First-principles data

Within r²SCAN, ScMgGa2 (space group Cmcm) is found to have a colour CIELAB (L*) of 79, a colour CIELAB (a*) of 1, a colour CIELAB (b*) of -1 and a colour CIELAB (C*) of 2. BaPtAs2 (space group P2/m) was studied in r2SCAN+rVV10, where its colour CIELAB (L*) equals 70, its colour CIELAB (a*) equals 4, its colour CIELAB (b*) equals 3 and its colour CIELAB (C*) equals 5. Within r²SCAN, RhLaH2 (space group #123) is found to have a colour CIELAB (L*) of 69, a colour CIELAB (a*) of 2, a colour CIELAB (b*) of 3 and a colour CIELAB (C*) of 4. AuVTi2N (space group #123) was studied in r²SCAN, where its colour CIELAB (L*) equals 80, its colour CIELAB (a*) equals -3, its colour CIELAB (b*) equals 1 and its colour CIELAB (C*) equals 3. Within r²SCAN, Ir2Ba2Ge2B (space group #12) is found to have a colour CIELAB (L*) of 66, a colour CIELAB (a*) of 4, a colour CIELAB (b*) of -4 and a colour CIELAB (C*) of 6. Within r2SCAN+U, Mg4CuO5 (space group #139) is found to have a colour CIELAB (L*) of 34, a colour CIELAB (a*) of 0.00, a colour CIELAB (b*) of 2 and a colour CIELAB (C*) of 2. ZrTh2B6C3 (space group #191) was studied in r²SCAN, where its colour CIELAB (L*) equals 72, its colour CIELAB (a*) equals 3, its colour CIELAB (b*) equals 8 and its colour CIELAB (C*) equals 8. Within r²SCAN, Zn4PtPd3 (space group #47) is found to have a colour CIELAB (L*) of 79, a colour CIELAB (a*) of 3, a colour CIELAB (b*) of 7 and a colour CIELAB (C*) of 8. Within r²SCAN, Mo2W2V (space group #12) is found to have a colour CIELAB (L*) of 80, a colour CIELAB (a*) of 1, a colour CIELAB (b*) of 0.00 and a colour CIELAB (C*) of 1. PdSrAs (space group #109) was studied in r²SCAN, where its colour CIELAB (L*) equals 71, its colour CIELAB (a*) equals -1, its colour CIELAB (b*) equals 11 and its colour CIELAB (C*) equals 11. Within r²SCAN, Sn2Cu2Sr (space group #139) is found to have a colour CIELAB (L*) of 72, a colour CIELAB (a*) of -1, a colour CIELAB (b*) of -8 and a colour CIELAB (C*) of 8. ZnAu2 (space group #139) was studied in r²SCAN, where its colour CIELAB (L*) equals 91, its colour CIELAB (a*) equals -1, its colour CIELAB (b*) equals 12 and its colour CIELAB (C*) equals 12.